Calculated properties

Compound  Symmetry  Case  Theory  Remark  Result
BiNbO4  P-1  -  DFT (r2SCAN)  doubtful  hole conductivity effective mass (directional harmonic mean) 1.303 m0
Ta3AgAu  No. 42  ordered, space group I4mm  DFT (r2SCAN)  -  V/N 17.5 Å3/atom
Y2ZnMnO6  No. 12  magnetic ordering: ferromagnetic  DFT (r2SCAN)  -  magnetization M 0.30 μB/atom
ZrSnSi2O8  No. 82  biaxial ε_∥ = -3%, (001) plane  MS-B86bl  -  electron effective mass m* 0.47 m0
Au2CdGeS3Se  Cm  -  PBEsol+D3(BJ)  -  electron effective mass m* 0.30 m0
FeSnPb  No. 46  -  DFT-PBEsol  -  V/N 19.7 Å3/atom
Tl2MgH4  No. 139  -  hybrid DFT (HSE06)  doubtful  computed E_gap 0.36 eV
Pt3FeNi4  No. 25  -  DFT-PBEsol  -  compression modulus 239 GPa
B3N2P  Fmm2  -  rev-vdW-DF2  -  V/N 11.4 Å3/atom
YFeIrSi2  No. 119  biaxial ε_∥ = +2%, (001) plane  optB88-vdW  -  DOS near E_F (about ±0.2 eV) 0.411 states/eV per atom
UPd4Sn  No. 216  -  hybrid DFT (HSE06)  -  DOS near E_F (about ±0.2 eV) 0.814 states/eV per atom; spin polarization near E_F 27.12 %; maximum local spin moment 2.287 μB
Y2CoWO6  R-3  spins alternating (10-11) planes  DFT (r2SCAN)  -  maximum local spin moment 2.046 μB
LiTaIrAl  No. 216  -  optB86b-vdW  -  lowest zone-center optical phonon frequency (negative if imaginary) 169.1 cm⁻¹
Sn2Si7C  No. 160  -  TASK  -  computed E_gap 0.00 eV
La2Ag2Cu  No. 12  -  r2SCAN+SOC  -  DOS near E_F (about ±0.2 eV) 0.762 states/eV per atom
IrNi6Au  No. 123  in the IrNi6Cu lattice  hybrid DFT (HSE06)  -  DOS near E_F (about ±0.2 eV) 0.316 states/eV per atom; spin polarization near E_F -34.91 %; maximum local spin moment 1.034 μB